Calculated properties

PET-OMat-S (machine-learned potential) gives the Ba₄CuZn (101) surface in P4/mmm (11.5 Å film) a surface energy per unit area of 0.22 J/m².
SOGGA predicts that the Ca₂Pd₆Ge₃ (10-10) surface in P-62m (6.3 Å film) (remark: doubtful: it includes the strain energy of another functional's geometry) has a surface energy per unit area of 1.12 J/m².
r2SCAN+SOC gives the TiSe (110) surface in Pnma (7.5 Å film) (remark: doubtful: it includes the strain energy of another functional's geometry) a surface energy per unit area of 1.18 J/m².
HSE06 hybrid DFT gives the (11-20) surface of LaRhP in P63/mmc (8.2 Å film) (remark: doubtful: it includes the strain energy of another functional's geometry) a surface energy per unit area of 1.38 J/m².
PET-OMat-S (machine-learned potential) predicts that the (10-10) surface of NbWMn4 in P-3m1 (12.2 Å film) has a surface energy per unit area of 2.93 J/m².
DFT-LDA gives the Fe₃PtNi₂ (110) surface in P4/mmm (5.5 Å film) (remark: doubtful: it includes the strain energy of another functional's geometry) a surface energy per unit area of 3.13 J/m².
DFT (PBEsol) predicts that the (001) surface of AgGaOS in P21/c (11.6 Å film) has a surface energy per unit area of 0.48 J/m².
r2SCAN meta-GGA predicts that the (10-10) surface of LiLaAg2P2 in P-3m1 (11.1 Å film) (remark: doubtful: it includes the strain energy of another functional's geometry) has a surface energy per unit area of 1.21 J/m².